According to MACE-MPA-0 (machine-learned potential), WCu₇ in I4/mmm has a bulk modulus of 161 GPa. At the GFN1-xTB (tight binding) level, Pb4SSe2Te in Cccm shows a bulk modulus of 99 GPa.